- Ni7Pb (space group Fm-3m): PET-OMat-S (machine-learned potential) arithmetic mean of the Voigt and Reuss shear moduli 61.82 GPa, VRH Young's modulus 165.1 GPa, stiffness matrix element C11 216.8 GPa, stiffness matrix element C12 142.3 GPa, stiffness matrix element C44 86.80 GPa, VRH Poisson's ratio 0.335
- CrPt (space group Pmma): DFT-LDA (remark: not the ground state; doubtful) lowest optical phonon frequency at Γ (imaginary shown as negative) 87.54 1/cm